Formula & Symmetry & Case & Method & Result & experiment \\
\hline
ZnGa2SeS3 & P1 & - & r²SCAN & ⟨V_Bader⟩(Zn) 13.6 Å³; ⟨V_Bader⟩(Ga) 13.0 Å³; ⟨V_Bader⟩(Se) 30.2 Å³; ⟨V_Bader⟩(S) 27.5 Å³ & - \\
AgAu6Al & P4/mmm & - & r²SCAN & C11 169 GPa; C12 124 GPa; C13 141 GPa; C33 159 GPa; C44 26.1 GPa; C66 12.5 GPa & - \\
MoFePt2 & I4/mmm & - & r²SCAN & enthalpy of formation -0.27 eV/atom & - \\
TaNi3Se4 & P-43m & - & r²SCAN & Ni 3d partial density of states at the Fermi level per eV per Ni atom 0.64; Ta 5d partial density of states at the Fermi level per eV per Ta atom 0.10; Se 4p partial density of states at the Fermi level per eV per Se atom 0.11 & - \\
Ba8PdPt2In & P2/m & - & r²SCAN & number of electrons in occupied 5p states per Ba atom 6.0; centre of gravity of the occupied Ba 5p states with respect to the Fermi energy -14.37 eV; number of electrons in occupied 4d states per Pd atom 9.7; centre of gravity of the occupied Pd 4d states with respect to the Fermi energy -2.86 eV; number of electrons in occupied 5d states per Pt atom 9.6; centre of gravity of the occupied Pt 5d states with respect to the Fermi energy -2.98 eV & - \\
K2ZrTeO6 & Fm-3m & - & r²SCAN & band gap pressure coefficient 63.7 meV/GPa; calculated band-gap deformation potential dE_g/d ln V -10.8 eV; calculated volume deformation potential of the minimum direct band gap -10.9 eV; B 169 GPa & - \\
La3Rh7Sb4 & C2/m & - & r²SCAN & absorptive part of the interband relative permittivity at 0.5 eV 64; absorptive part of the interband relative permittivity at 0.75 eV 41; absorptive part of the interband relative permittivity at 1 eV 39; absorptive part of the interband relative permittivity at 1.25 eV 28; absorptive part of the interband relative permittivity at 1.5 eV 24; absorptive part of the interband relative permittivity at 2 eV 19 & - \\
VFe3Ir12 & P4/mmm & 193Ir Mössbauer effect & r²SCAN & average isomer shift relative to Ir metal 0.47 mm/s & - \\
Cs3SrCr2Cl9 & C2 & - & r²SCAN+U+rVV10 & magnetization 0.22 T & - \\
SnBi3 & R-3m & - & r²SCAN+rVV10 & ρλ product along the least favorable axis 24.7 ×10⁻¹⁶ Ω m² & - \\
LiTaO3 & Cmcm & - & HSE & calculated lowest direct bandgap 4.18 eV; calculated band gap including spin-orbit coupling 4.12 eV; calculated SOC-corrected minimum direct gap 4.16 eV & LiTaO3 (R3c): smallest direct gap 4.9 eV (298 K), band gap 4.7 eV \\
Ta4MoOSe9 & R3m & - & r²SCAN+rVV10 & N(E_F) with SOC 0.42 per eV per atom & - \\
Sc5Si2Bi2 & Cmce & - & r²SCAN & real relative permittivity (n² − k²) at 633 nm 4.2; imaginary permittivity ε″ at 633 nm 16 & - \\
La3As2Se & Immm & - & r²SCAN+rVV10 & La 5d partial density of states at the Fermi level per eV per La atom 0.46; La 4f partial density of states at the Fermi level per eV per La atom 0.074; As 4s partial density of states at the Fermi level per eV per As atom 0.001; As 4p partial density of states at the Fermi level per eV per As atom 0.072; Se 4p partial density of states at the Fermi level per eV per Se atom 0.043 & - \\
SrLa2Mn2O7 & I4mm & - & r²SCAN+U & magnetization 0.60 T; spin polarization of the density of states at the Fermi level 100 % & - \\
La4Zn2GaAl & R-3m & - & r²SCAN & real relative permittivity (n² − k²) at 633 nm -2.5; imaginary permittivity ε″ at 633 nm 24 & - \\
La2B4O9 & P-1 & - & r²SCAN & C45 -6.0 GPa; C46 -0.5 GPa; C56 -23.6 GPa & - \\
Rb2Ce2S5 & Cmce & - & r²SCAN+rVV10 & effective mass of electrons along the crystallographic c axis 14 m0; effective mass of electrons along the crystallographic b axis 14 m0 & - \\
LiMnCl3 & R-3 & - & r²SCAN+U & enthalpy of formation -1.80 eV/atom & - \\
LaAg4Al8 & I4/mmm & - & r²SCAN & shear modulus 48.9 GPa; modulus of elasticity 125 GPa; Poisson ratio 0.28; ρ_calc 5.63 g/cm^3; B 93.8 GPa; elastic anisotropy index Aᵁ 0.03 & - \\
ScIr3 & I4/mmm & - & r²SCAN & enthalpy of formation -0.63 eV/atom & - \\
RhPd4Pt15 & P4/mmm & - & r²SCAN & d_NN(Pt–Pt) 2.76 Å; Rh–Pt nearest-neighbor distance 2.76 Å; Pd–Pt nearest-neighbor distance 2.77 Å & - \\
C7H12Li2O11S & P-1 & - & r²SCAN+rVV10 & C24 -3.9 GPa; C25 -3.2 GPa; C26 14.5 GPa; C34 2.0 GPa; C35 -4.3 GPa; C36 0.7 GPa & - \\
Mn17S18 & R-3m & - & r²SCAN & DOS at the Fermi level 0.41 per eV per atom & - \\